DFT results

optB88-vdW//rev-vdW-DF2 gives CF3C(O)CC(O)CF2O* → CF2C(O)CC(CF3)O* + O* on Cu(111) (remark: the same calculation in rev-vdW-DF2 missed its lab check) an activation barrier from the adsorbed reactant of 1.41 eV.

PBEsol on rescaled r2SCAN geometries gives an interstitial O atom in orthorhombic iridium monosilicide (IrSi) (#62) (additional low-energy O_i geometry, neighbours Si ×2 and Ir ×1, nearest pristine-lattice Si site at 1.39 Å) (remark: not checked against measurements) a relative energy (above r2SCAN's most stable site, which has O next to 1 Si and 3 Ir; without zero-point energy) of -0.14 eV.

B3LYP-D4/C-PCM with no outer waters predicts that the [Fe(C2H8NO)2(OH)2(H2O)2]3+ cation in aqueous media (octahedral, sextet, ligand bound by 2 alcohol OH, protonated at amine N ×2 and coordinated alcohol O ×2; ligand, in any protonation state: ethanolamine) has a O-H bond length of the most positive H of 0.972 Å, a zero-point energy of 796.7 kJ/mol and a coordination number of Fe of 6.

rev-vdW-DF2//r2SCAN+rVV10 predicts that the etch step (*Si)3SiBr + HF(g) → (*Si)2SiBrF + *SiH (HF breaking the Si-Si back bond) on H-terminated Si(111) (one H per surface Si atom) (1.15 nm² slab model) (remark: r2SCAN+rVV10 missed its lab check on barriers; other bonds change too) has an activation barrier (from the adsorbed state) of 1.94 eV, a transition-state energy (relative to the separated reactants) of 1.72 eV and a reverse barrier of 1.80 eV.